Simulation summary

[PBEsol] CoCuSr2O6 (space group P4/mmm), +2% uniaxial strain along [100]: net magnetization = 0.31 Bohr magnetons per atom
[PBE] BiFeO2S (space group P4mm) (remark: not the ground state): net magnetization = 0.98 Bohr magnetons per atom
[PBE] Mn3Zr2Ge (space group Ama2): net magnetization = 0.00 Bohr magnetons per atom
[LDA] Cr2PbSiO6 (space group P4mm): net magnetization = 0.40 Bohr magnetons per atom
[PW91] CoPtCu (space group P3m1): net magnetization = 0.65 Bohr magnetons per atom
[PBE+U] Co4GdB4 (space group P42/nmc): net magnetization = 0.80 Bohr magnetons per atom
[PBE] NiCo2Fe3 (space group P2/m), +2% biaxial strain in the (100) plane, other dimensions held: net magnetization = 2.08 Bohr magnetons per atom
[vdW-DF-cx] CoFeMn (space group P3m1), +1.6% uniaxial strain along [11-20] (remark: doubtful): net magnetization = 0.08 Bohr magnetons per atom
[PBE] FeLaO3 (space group R-3c), spins ferromagnetic: net magnetization = 0.64 Bohr magnetons per atom [observed: FeLaO3 (orthorhombic perovskite, Pnma): saturation moment per atom 0.0088 μB (single crystal, in a saturating field, weak ferromagnetic moment of canted antiferromagnet)]
[PBE+U] melilite-type V2ZnNa2O7: net magnetization = 0.00 Bohr magnetons per atom
[PBE] Nb2FeC2 (space group P4/mbm): net magnetization = 0.00 Bohr magnetons per atom
[r2SCAN] Mn3TiLi2O8 (space group Cmc21): net magnetization = 0.00 Bohr magnetons per atom
[r²SCAN+D3(BJ)-ATM] BaVS3 (space group P63/mmc): net magnetization = 0.18 Bohr magnetons per atom
[LDA] Sr2ZrRuO6 (space group I4/m): net magnetization = 0.20 Bohr magnetons per atom
[rev-vdW-DF2] WReS4 (space group P-6m2), at 2 GPa: net magnetization = 0.00 Bohr magnetons per atom
[HSE06] Cr3Te4 (space group C2/m), spins alternating (010) planes: net magnetization = 0.00 Bohr magnetons per atom [observed: Cr3Te4 (C2/m): saturation moment per atom 0.857 μB (approximate, printed per Cr atom)]
[LDA (VWN)] MnTe, two-dimensional (2D) nanosheet, on the lattice of CuTe: net magnetization = 0.72 Bohr magnetons per atom
[HSE06] Al4FeHgSe8 (space group F-43m), +2.25% biaxial strain in the (001) plane: net magnetization = 0.29 Bohr magnetons per atom
[rev-vdW-DF2] RuNi2Co3 (space group P-3m1): net magnetization = 0.95 Bohr magnetons per atom
[PBE] Mn4Pb4PAs3 (space group Pmm2): net magnetization = 0.00 Bohr magnetons per atom
[PBE] ZnFePBr (space group Pm), +1.6% biaxial strain in the (100) plane, other dimensions held: net magnetization = 0.00 Bohr magnetons per atom
[optB88-vdW] GaAuMn6C2 (space group P4/mmm): net magnetization = 1.42 Bohr magnetons per atom
[PBE] CuO2 (space group Fd-3m), +2% biaxial strain in the (001) plane, other dimensions held: net magnetization = 0.33 Bohr magnetons per atom
[r2SCAN] Sr2SbCoO5 (space group Ima2): net magnetization = 0.00 Bohr magnetons per atom